Simulation summary

r²SCAN on HSE06 geometries run on monoclinic HfO2 in P21/c, S on O's site next to Ti on Hf's site, charge -2, spin 1, on the O site with 3 Hf at a mean 2.08 Å, about C1 symmetry, nucleus: O with 2 Hf at 1.99 to 2.03 Å and 1 Ti at 2.19 Å, 2.19 Å from the atom with the most spin finished: ¹⁷O nuclear quadrupole coupling e²Qq/h = 1.14 MHz, integrated spin magnetization in the atom's Voronoi volume = 0.033 electrons